Simulation summary

## fluorine-terminated m-HfO₂(001) with a bridging F density of 7.6 nm⁻², surface Hf atom (bonded to 5 O and 2 F, and to F of the adsorbate; 1.4 Å below the adsorbate-free surface's top heavy atom) beside intact adsorbed BF3, adsorbate coverage of 0.95 per nm²
r2SCAN+rVV10 results
remark: one of several forms of this termination; the surface is metastable, as it has a lower form
shortest bond length Hf-O: 2.03 Å
longest bond length Hf-O: 2.30 Å
shortest bond length Hf-F: 2.07 Å
longest bond length Hf-F: 2.13 Å
bond length Hf-F (to the adsorbate): 2.30 Å